Calculated properties

We ran PBE0-D3(BJ) on the gas-phase reaction Mg(nPr)2 → Mg(nPr) + nPr and found that its Mg-C bond distance to the departing ligand in the reactant complex is 2.107 Å, its total Mayer-Wiberg bond order to the leaving ligand is 0.48, its relaxed force constant (1/compliance constant) of the scissile bond is 148 N/m, its Bader fragment charge of the leaving ligand before dissociation is -0.77 e and its vertical electronic dissociation energy (unrelaxed fragments) is 271 kJ/mol.
We ran PBE0-D3(BJ) on the gas-phase reaction MgCp(CF3) → MgCp + CF3 and found that its Mg-C bond distance to the departing ligand in the reactant complex is 2.139 Å, its total Mayer-Wiberg bond order to the leaving ligand is 0.48, its relaxed force constant (1/compliance constant) of the scissile bond is 150 N/m, its Bader fragment charge of the leaving ligand before dissociation is -0.82 e and its vertical electronic dissociation energy (unrelaxed fragments) is 314 kJ/mol.